Computed values

With PBEsol+DMFT, we obtain for rhombohedral Co2CuIn2 (R3m) (on the lattice of Co2Ag2Cu) a largest paramagnetic-state d-shell local moment at long times of 0.850 μ_B, a maximum instantaneous local moment of a d shell of 1.591 μ_B and a quasiparticle mass enhancement factor m*/mb of 2.127.

With RPA@r²SCAN, we obtain for trigonal CI2Sc2 (P-3m1) a formation enthalpy of -1.20 eV per atom.